{"formula": "Si(nPr)(OMe)3 adsorbed on dried amorphous SiO2, with strained, exposed Si and 1.4 free OH per nm²", "case": "molecular adsorbate, areal density 0.69 nm⁻²", "xc": "r²SCAN+rVV10", "remark": "one small patch, and a learned potential made the glass; the surface is metastable, as it has a lower form", "net Bader charge on the adsorbate [e]": 0.04, "vacuum level shift on adsorption [eV]": -1.20}